[r2SCAN+rVV10] RbMnSb (P4/nmm): rms displacement along one axis at 298 K (Rb) = 0.137 Å, rms displacement along one axis at 298 K (Mn) = 0.116 Å, rms displacement along one axis at 298 K (Sb) = 0.110 Å
[r2SCAN+U] Rb₂KNi₂F₇ (I4/mmm, #139): rms displacement along one axis at 298 K (Rb) = 0.109 Å, rms displacement along one axis at 298 K (K) = 0.116 Å, rms displacement along one axis at 298 K (Ni) = 0.076 Å, rms displacement along one axis at 298 K (F) = 0.110 Å